Calculated properties

1. amorphous Sn46In39Ga15 oxide: r2SCAN with HSE06's shift (remark: a learned potential made the glass) calculated Tauc optical gap 2.269 eV, n(633 nm) 2.082
2. non-crystalline Sb$_{41}$Se$_{28}$Te$_{31}$: r2SCAN with HSE06's shift (remark: a learned potential made the glass; this method failed a lab check: Tauc gap, between like materials) calculated Tauc optical gap 0.873 eV
3. amorphous Ta87La7Hf6 oxide: r2SCAN with HSE06's shift (remark: a learned potential made the glass) calculated Tauc optical gap 4.700 eV, n(633 nm) 2.113
4. non-crystalline Hf$_{0.45}$Sr$_{0.22}$Ta$_{0.22}$Ti$_{0.11}$O$_{1.89}$: r2SCAN with HSE06's shift (remark: a learned potential made the glass) calculated Tauc optical gap 4.754 eV, n(633 nm) 2.029
5. non-crystalline Ti$_{0.53}$Si$_{0.47}$O$_{2}$: r2SCAN with HSE06's shift (remark: a learned potential made the glass) calculated Tauc optical gap 4.494 eV, n(633 nm) 1.868
6. amorphous Al60Ti20Sr13Hf7 oxide: r2SCAN with HSE06's shift (remark: a learned potential made the glass) calculated Tauc optical gap 4.494 eV, n(633 nm) 1.856
7. non-crystalline SiZrO$_{x}$N$_{y}$ (Si:Zr = 84:16, O:N = 21:79): r2SCAN with HSE06's shift (remark: a learned potential made the glass) calculated Tauc optical gap 3.472 eV, n(633 nm) 2.082
8. amorphous In80W20 oxide: r2SCAN with HSE06's shift (remark: a learned potential made the glass) calculated Tauc optical gap 3.092 eV, n(633 nm) 2.082
9. amorphous Hf63La37 oxide: r2SCAN with HSE06's shift (remark: a learned potential made the glass) calculated Tauc optical gap 5.492 eV, n(633 nm) 2.070
10. non-crystalline Ge$_{39}$Se$_{29}$Te$_{32}$: r2SCAN with HSE06's shift (remark: a learned potential made the glass; this method failed a lab check: Tauc gap, between like materials) calculated Tauc optical gap 0.788 eV
11. non-crystalline Hf$_{0.8}$Y$_{0.11}$Mg$_{0.09}$O$_{1.855}$: r2SCAN with HSE06's shift (remark: a learned potential made the glass) calculated Tauc optical gap 5.555 eV, n(633 nm) 2.033
12. non-crystalline Al$_{0.49}$Y$_{0.29}$Hf$_{0.22}$O$_{1.61}$: r2SCAN with HSE06's shift (remark: a learned potential made the glass) calculated Tauc optical gap 5.842 eV, n(633 nm) 1.865